First-principles data

When LiHCl2 [Pnnm] is calculated with optB86b-vdW, the E_f is -1.30 eV per atom.
When Ca3Fe2O5Cl2 [Imm2] is calculated with r²SCAN+U, the E_f is -2.50 eV per atom.
When ThBe2C2 [Fddd] is calculated with PBE, the E_f is -0.12 eV per atom.
We ran PBE on Heusler Cu2HfAl [Fm-3m] and found that its E_f is -0.33 eV per atom.
We ran r²SCAN on NaTaN2 [R-3m] and found that its E_f is -1.12 eV per atom.
When Mn2SbAs [P-6m2] is calculated with r²SCAN, the E_f is -0.30 eV per atom.
When PbBiVO5 [C2/m] is calculated with r²SCAN, the E_f is -1.94 eV per atom.
We ran r²SCAN on ScIr3 [P4/mmm] and found that its E_f is -0.62 eV per atom.
When (H3O)Br·H2O [Cm] is calculated with r²SCAN+rVV10, the E_f is -0.93 eV per atom.
When CsYb2I5 [I4/mcm] is calculated with r²SCAN+rVV10, the E_f is -1.71 eV per atom.
When MgCoNi [Imma] is calculated with r²SCAN, the E_f is -0.07 eV per atom.
We ran r²SCAN on Na2EuSiO4 [I-42m] and found that its E_f is -2.63 eV per atom.